cobalt silicide Co3Si (space group Pmmn), (100) face, 5.9 Å film by DFT-PBEsol -> E_vac − EF 5.02 eV
AgCu7 (space group I4/mmm), (100) surface, 5.5 Å film by DFT-r2SCAN -> E_vac − EF 4.55 eV
zirconium platinum germanide ZrPtGe (space group Pnma), (001) face, 7.7 Å film by DFT-HSE06 -> E_vac − EF 4.05 eV
AsLaRu2Si(100) surface (space group I4mm), 8.4 Å film by SG4 -> E_vac − EF 3.93 eV
cobalt titanium selenide CoTi2Se4, slab cut parallel to the (110) plane, about 10 Å thick, with S for the outermost Se by optPBE-vdW -> E_vac − EF 4.94 eV
TaNb2Mn3 intermetallic (space group P4/mmm), (110) face, 4.3 Å film by DFT-HSE06 -> E_vac − EF 4.44 eV
ordered W0.5Mo0.5C(100) surface (space group Imm2), 7.2 Å film by DFT-r2SCAN -> E_vac − EF 4.49 eV
TaPd2 (space group Immm), (010) surface, 9.6 Å film by rev-vdW-DF2 -> E_vac − EF 4.70 eV